hybrid DFT (HSE06) run on ferric titanate (space group C2/c) finished: calculated VBM–CBM gap = 3.43 eV; vs experiment: Fe2TiO5 (Cmcm): band gap = 2.2 eV (n-type)
hybrid DFT (HSE06) run on Sr₄BeSi₃B₂O₁₄ (space group P1) finished: calculated VBM–CBM gap = 6.54 eV
hybrid DFT (HSE06) run on CsPbAs (space group P6₃mc) finished: calculated VBM–CBM gap = 0.73 eV
DFT-PBEsol run on beryllium molybdate (space group F4̄3m) finished: calculated VBM–CBM gap = 4.02 eV